DFT results

* MoP [P-6m2], free-standing 1.11 nm thick (0001) film, 7 atomic layers, both faces P-terminated: r²SCAN N(E$_F$) 0.285 states/(eV atom)
* MgCp2 adsorbed on amorphous SiO2 with 4.1 Si-CH3 per nm², coverage 0.69 per nm², intact: HSE06-D3//r2SCAN+rVV10 (remark: not checked against measurements; one small patch, and a learned potential made the glass) adsorption energy, negative when adsorption is favourable -0.62 eV
* aqueous conversion of [TiO(CH4N2O)(OH)2(H2O)2] (distorted octahedral, singlet, ligand bound by 1 carbonyl O) to [TiO(CH4N2O)(OH)2] (tetrahedral, singlet, ligand bound by 1 carbonyl O), balanced by liquid water; ligand, in any protonation state: urea: LC-ωPBE-D3(BJ)/SMD//B3LYP-D4 with no outer waters (remark: not checked against measurements) standard Gibbs energy change at 25 °C -14.0 kJ/mol
* a single Mn adatom on bare GaN(10-10): transition-state theory on PBEsol (remark: the same calculation in r2SCAN+rVV10 missed its lab check on barriers; a lower route may have been missed; the prefactor is assumed, and may be tenfold off) jump rate per path along the easiest diffusion direction at 25 °C 17000 s⁻¹, jump rate per path along the easiest diffusion direction at 100 °C 1.1e+06 s⁻¹, jump rate per path along the easiest diffusion direction at 250 °C 1.4e+08 s⁻¹, jump rate per path along the easiest diffusion direction at 400 °C 2.2e+09 s⁻¹
* a-InGaZnO$_4$ at a low density of 4.75 g/cm³, Zn atom (bonded to 4 O; 3.60 Å from the defect) at an O vacancy holding one H (charge +1; as H on metal; the missing O was bonded to 1 In and 3 Zn; nearest metals Zn at 1.9 Å, In at 1.9 Å, Zn at 2.0 Å, Zn at 3.1 Å and Zn at 3.2 Å): r²SCAN (remark: such values missed their lab check; a learned potential made the glass) ⁶⁷Zn quadrupolar coupling constant C_Q 38.4 MHz, EFG tensor asymmetry 0.40
* amorphous In2O3, In atom (bonded to 5 O; 3.94 Å from the defect) at an O vacancy holding one H (charge +1; as H on metal; the missing O was bonded to 3 In; nearest metals In at 2.2 Å, In at 2.2 Å, In at 2.3 Å, In at 3.8 Å and In at 3.8 Å): r²SCAN (remark: such values missed their lab check, which had only other elements; a learned potential made the glass) indium-115 quadrupolar coupling C_Q -213 MHz, EFG tensor asymmetry 0.43
* Ca/Si co-substituted AlN in the layered hexagonal phase, kept flat, with cation-site fractions of 8.33% and 8.33%, respectively, wz (0001) in-plane lattice, ε$_∥$ = +2%, 1 SQS, Al$_{40}$Ca$_4$Si$_4$N$_{48}$: r2SCAN+rVV10 (remark: not checked against measurements) total energy relative to the wurtzite-structure film 320.8 meV per formula unit
* anatase TiO$_2$ supercell of 16 formula units with 1 Mg and 2 Ta substituting for Ti, lowest in energy of the arrangements tried, relaxed to σ$_{ij}$ = 0, P-4m2 space group, indexed on the ideal anatase cell with a ≤ b: PBEsol on r2SCAN+rVV10 geometries (remark: not checked against measurements) mean Ta Born charge Z* parallel to a 6.36 e, mean Born charge of tantalum in the b direction 6.36 e, average c-axis Born charge of tantalum 6.91 e, mean O Born charge Z* parallel to a -3.13 e, mean Born charge of oxygen in the b direction -3.13 e, average c-axis Born charge of oxygen -2.73 e
* cobalt silicide CoSi$_2$ [#225], random distribution of interstitial oxygen, concentration of 5.8 per 100 host sites: GGA-PBEsol (remark: not fully relaxed) typical O–O nearest-neighbor distance 3.81 Å, typical nearest-neighbor distance from O to Co 1.98 Å, typical nearest-neighbor distance from O to Si 1.68 Å, typical Co–Co nearest-neighbor distance 3.72 Å, typical nearest-neighbor distance from Co to Si 2.22 Å, typical Si–Si nearest-neighbor distance 2.60 Å
* hydroxylated MgO(111), with 13.1 bridging OH per nm², band of the O-H stretch of OH bonded to three Mg (4 modes per cell) at the reacting site before the step O-H* + SiMe3(NMe2) → O-SiMe3* + HNMe2, simulation cell of 0.9 nm²: rev-vdW-DF2 (remark: such values missed their lab check in r2SCAN+rVV10) intensity-weighted mean harmonic frequency 3777 cm-1
* non-crystalline In-Ga oxide of metal composition In:Ga = 1:2, O atom (bonded to 2 In and 1 Ga; 3.40 Å from the defect) at an O vacancy (charge 0; the missing O was bonded to 4 In; nearest metals In at 1.9 Å, In at 2.1 Å, In at 2.2 Å, Ga at 3.3 Å and In at 3.6 Å): r²SCAN (remark: not checked against measurements; a learned potential made the glass; with the core hole its sign may differ) O 1s XPS binding energy shift (initial-state approximation) referenced to the mean of all O sites in the defect-free film -0.26 eV, initial-state O 1s core-level binding energy shift relative to the same atom in the defect-free structure -0.34 eV
* gas-phase reaction Ti(vinyl)(NMe2)3 → TiH(NMe2)3 + C2H2: transition-state theory on PBE0-D3(BJ) (remark: not checked against measurements) decadic logarithm of k∞ in s⁻¹ at a temperature of 200 °C -10.5, decadic logarithm of k∞ in s⁻¹ at a temperature of 300 °C -6.4, decadic logarithm of k∞ in s⁻¹ at a temperature of 400 °C -3.4
* a free-standing (001) film of 8 cation layers cut from rutile (P42/mnm) SnO2, bare: r2SCAN+rVV10 (remark: not checked against measurements) average bond length d$_{avg}$ of surface O coordinated to 2 metal atoms 2.04 Å, mean QTAIM charge of surface O with 2 nearest-neighbour cations -1.17 e
* wz-GaN with a cation-site In concentration of 33.3%, (0001) film, -1% biaxial strain, one Ga$_{32}$In$_{16}$N$_{48}$ SQS: r²SCAN (remark: the same calculation in HSE06 missed its lab check) calculated band gap E$_g$ (counting any defect levels) 1.32 eV
* Sr-In compound SrIn$_4$ [#139], r2SCAN-relaxed structure: GGA-PBEsol average Fermi velocity 9.52 ×10⁵ m/s
* wurtzite GaN with Gd on 16.7% of the cation sites, (0001) film at +1% biaxial strain, one quasi-random Ga40Gd8N48 cell, uniform polarization reversal through the layered hexagonal structure: DFT-LDA (remark: the same calculation in r2SCAN+rVV10 missed its lab check; real films switch at far lower fields) intrinsic switching field from the maximum slope of the energy path, forward 34.6 MV/cm, intrinsic coercive field for backward switching, from the steepest slope of the energy path 34.8 MV/cm